Formula  Symmetry  System  Functional  Remark  Surface energy [J/m²]
trigonal ZnMg2O3 (10-10) surface  #164  7.8 Å film  DFT (PBE)  doubtful: it includes the strain energy of another functional's geometry  2.83
rutile HfO2  P42/mnm  (001) surface, 8.1 Å film  revPBE  -  1.86